First-principles data

AuTeCl₇ [P1̄]
functional: HSE06 hybrid DFT
calculated band gap Eg: 2.62 eV

SrNiPuO6 [C2/c]
functional: r2SCAN+U
calculated band gap Eg: 1.07 eV

CsAcTiO₄ [P2₁/m]
functional: HSE06 hybrid DFT
calculated band gap Eg: 5.57 eV

Ba₃NpTi₂O₉ [P3̄m1]
functional: r2SCAN meta-GGA
calculated band gap Eg: 0.99 eV

C14H16CdI2N4O2 [C2/c]
functional: r2SCAN+rVV10
calculated band gap Eg: 3.67 eV

Y₃Au₇Ge₄ [C2/m]
functional: r2SCAN meta-GGA
calculated band gap Eg: 0.00 eV

La₇Pd₂Zn [P4/mbm]
functional: r2SCAN meta-GGA
calculated band gap Eg: 0.00 eV

NiZnSn [F4̄3m]
functional: HSE06 hybrid DFT
calculated band gap Eg: 0.00 eV

Co₃Ga [Immm]
functional: HSE06 hybrid DFT
calculated band gap Eg: 0.00 eV

Lu4Sc2C3S3 [C2/c]
functional: HSE06 hybrid DFT
calculated band gap Eg: 0.48 eV

NaCaBrCl2 [P21/m]
functional: HSE06 hybrid DFT
calculated band gap Eg: 5.84 eV

Nb₂Pt₃S₈ [Pbam]
functional: HSE06 hybrid DFT
calculated band gap Eg: 0.95 eV

Ce₃InS₆ [P2₁2₁2]
functional: HSE06 hybrid DFT
calculated band gap Eg: 1.80 eV

La₅GeSe₄ [I4/m]
functional: r2SCAN+rVV10
calculated band gap Eg: 0.00 eV

MnIn2GaO6 [P1]
functional: HSE06 hybrid DFT
calculated band gap Eg: 2.89 eV

CaMg30VO32 [P4/mmm]
functional: HSE06 hybrid DFT
calculated band gap Eg: 3.20 eV

C₁₀H₁₄N₃O₈P [P1̄]
functional: HSE06 hybrid DFT
calculated band gap Eg: 3.02 eV

Mn4O7F [P1]
functional: HSE06 hybrid DFT
calculated band gap Eg: 0.87 eV

Be₃Fe₄Si₃O₁₂Se [P2]
functional: HSE06 hybrid DFT
calculated band gap Eg: 3.69 eV

Li2MgGeS4 [Pmn21]
functional: HSE06 hybrid DFT
calculated band gap Eg: 3.86 eV

Na₂AgPaTe₄ [P2/m]
functional: r2SCAN+rVV10
calculated band gap Eg: 0.31 eV

ordered Cs₀.₅K₀.₅ZnCl₃ [C2/c]
functional: HSE06 hybrid DFT
calculated band gap Eg: 5.80 eV

C₁₀H₁₁BrN₃O₃Re [P1̄]
functional: HSE06 hybrid DFT
calculated band gap Eg: 4.41 eV

Mg2Ni3O8 [C2/m]
functional: GW (G0W0 from r2SCAN)
calculated band gap Eg: 2.00 eV

GaC₄N₂H₄I₃ [P1̄]
functional: r2SCAN+rVV10
calculated band gap Eg: 2.49 eV

HgIn2ThBr6 [P1]
functional: r2SCAN+rVV10
calculated band gap Eg: 0.00 eV

C9H9BrCuN5 [P-1]
functional: HSE06 hybrid DFT
calculated band gap Eg: 3.59 eV

SrFe2O4 [P21/m]
functional: r2SCAN+U
calculated band gap Eg: 1.98 eV

SrCu₂Sb₂O₄Se₂ [I4/mmm]
functional: HSE06 hybrid DFT
calculated band gap Eg: 0.00 eV

AgMnSe₂ [P3̄m1]
functional: HSE06 hybrid DFT
calculated band gap Eg: 0.00 eV

RbNaCN₂ [P2/c]
functional: HSE06 hybrid DFT
calculated band gap Eg: 4.19 eV

C₁₈H₁₀F₂N₂O [P1̄]
functional: HSE06 hybrid DFT
calculated band gap Eg: 3.78 eV